{"formula": "MnCoGe (manganese cobalt germanide)", "sg": "P63mc, No. 186", "case": "temperature: 600", "xc": "Boltzmann equation in PET-OMat, on a structure that the potential relaxed and DFT didn't", "remark": "without scattering by electrons or spins; metallic, and in good metals electrons carry most of the heat; the lattice part leaves out scattering by electrons, so may be too high", "lattice thermal conductivity along b at 600 K by the Boltzmann equation in a learned potential [W/(m K)]": 2.74, "lattice thermal conductivity along c at 600 K by the Boltzmann equation in a learned potential [W/(m K)]": 2.35}